Computed values

Task: estimate the PET-OMat-S (machine-learned potential) result for orthorhombic Rb4AuI2Cl (Cmmm, #65).
Answer: total energy with respect to the P2/m-ordered phase 10.67 meV/atom

Q: What does SCAN give for CaLaY2Te4 (Imma) (Imma order with 62% unlike pairs) (remark: doubtful: it includes the strain energy of another functional's geometry)?
A: The total energy with respect to the P2/m-ordered phase is 19.35 meV/atom.

Task: estimate the LDA result for orthorhombic Cd2HfZrN4 (Cmmm, #65) (remark: doubtful: it includes the strain energy of another functional's geometry).
Answer: total energy with respect to the P2/m-ordered phase 190.5 meV/atom

Task: estimate the PET-OMat-S (machine-learned potential) result for monoclinic HfTiTe4 (P2/c, #13) (remark: doubtful: it includes the strain energy of another functional's geometry).
Answer: total energy with respect to the P2/m-ordered phase -0.601 meV/atom

Task: estimate the optPBE-vdW result for SbTeSe4 (C2/c) (remark: doubtful: it includes the strain energy of another functional's geometry).
Answer: total energy with respect to the P2/m-ordered phase 0.566 meV/atom

Task: estimate the r²SCAN+D3(BJ) result for triclinic InSbSe4 (P-1, #2) (remark: doubtful: it includes the strain energy of another functional's geometry).
Answer: total energy with respect to the P2/m-ordered phase -25.57 meV/atom

Task: estimate the HSE result for orthorhombic Ba2SrCaS4 (Imma, #74).
Answer: total energy with respect to the P2/m-ordered phase 0.092 meV/atom

Q: What does PET-OMat-S (machine-learned potential) give for orthorhombic La4BiAs2Te (Cmmm, #65)?
A: The total energy with respect to the P2/m-ordered phase is 64.76 meV/atom.

Task: estimate the r²SCAN result for orthorhombic CaPbSn2Te4 (Imma, #74) (Imma order with 46% unlike pairs).
Answer: total energy with respect to the P2/m-ordered phase 0.020 meV/atom

Q: What does GGA-PBEsol give for triclinic Rb2PbHfSe4 (P1, #1)?
A: The total energy with respect to the P2/m-ordered phase is -7.427 meV/atom.

Q: What does PET-OMat-S (machine-learned potential) give for Sc4PSeS2 (Imma) (Imma order with 46% unlike pairs)?
A: The total energy with respect to the P2/m-ordered phase is 0.864 meV/atom.

Q: What does r²SCAN give for CoPtSe4 (C2/m) (remark: doubtful: it includes the strain energy of another functional's geometry)?
A: The total energy with respect to the P2/m-ordered phase is -0.734 meV/atom.